Task: estimate the HSE06 hybrid DFT result for a pair made of a C substitutional on Si and a Ge substitutional on Si (CSi–GeSi) in beta-Si3N4 [No. 176] (charge -1, spin 1/2, about C1 symmetry, nucleus: N with 1 C at 1.44 Å and 2 Si at 1.75 to 1.76 Å, 1.44 Å from the atom with the most spin).
Answer: a_iso(¹⁴N) -3.59 MHz, axial part b of the ¹⁴N hyperfine interaction (A∥ = a_iso + 2b) 2.89 MHz, quadrupolar coupling constant CQ for nitrogen-14 -3.40 MHz, nuclear quadrupole coupling asymmetry η 0.86, N↑ − N↓ in the atom's Voronoi cell 0.055 electrons and s-projected spin magnetization within the atom's PAW sphere -0.001 electrons

Task: estimate the HSE06 hybrid DFT result for Ir on Al's site in wurtzite AlN [P63mc] (charge 0, spin 1, about C3v symmetry, nucleus: N with 3 Al at 1.90 Å and 1 Ir at 2.06 Å, 2.06 Å from the atom with the most spin).
Answer: a_iso(¹⁴N) -0.62 MHz, axial part b of the ¹⁴N hyperfine interaction (A∥ = a_iso + 2b) -0.82 MHz, quadrupolar coupling constant CQ for nitrogen-14 3.19 MHz, nuclear quadrupole coupling asymmetry η 0.00, N↑ − N↓ in the atom's Voronoi cell 0.029 electrons and PAW-sphere p spin population of the atom 0.004 electrons

Task: estimate the PBEsol on HSE06 geometries result for Ni on B's site in BN [F-43m] (charge +1, spin 1, about Cs symmetry, nucleus: N with 3 B at 1.53 to 1.55 Å and 1 Ni at 1.77 Å, 1.77 Å from the atom with the most spin).
Answer: a_iso(¹⁴N) 5.55 MHz, axial part b of the ¹⁴N hyperfine interaction (A∥ = a_iso + 2b) 6.92 MHz, quadrupolar coupling constant CQ for nitrogen-14 0.31 MHz and N↑ − N↓ in the atom's Voronoi cell 0.257 electrons

Q: What does DD-PBE0 on HSE06 geometries give for Re on Ga's site in wurtzite GaN [P63mc] (charge +3, spin 1/2, about Cs symmetry, nucleus: N with 1 Re at 1.88 Å and 3 Ga at 2.08 to 2.09 Å, 1.88 Å from the atom with the most spin)?
A: The a_iso(¹⁴N) is -0.98 MHz, the axial part b of the ¹⁴N hyperfine interaction (A∥ = a_iso + 2b) is 4.05 MHz, the quadrupolar coupling constant CQ for nitrogen-14 is -0.76 MHz and the N↑ − N↓ in the atom's Voronoi cell is 0.066 electrons.

Q: What does HSE06 hybrid DFT give for a pair made of a N substitutional on O and an Y substitutional on Al (NO–YAl) in alpha-Al2O3 [No. 167] (charge 0, spin 1/2, about C1 symmetry, nucleus: N with 3 Al at 1.88 to 1.99 Å and 1 Y at 2.31 Å, part of the defect and with the most spin)?
A: The a_iso(¹⁴N) is 21.5 MHz, the axial part b of the ¹⁴N hyperfine interaction (A∥ = a_iso + 2b) is 38.7 MHz, the quadrupolar coupling constant CQ for nitrogen-14 is 6.09 MHz, the nuclear quadrupole coupling asymmetry η is 0.17, the N↑ − N↓ in the atom's Voronoi cell is 0.839 electrons and the s-projected spin magnetization within the atom's PAW sphere is 0.018 electrons.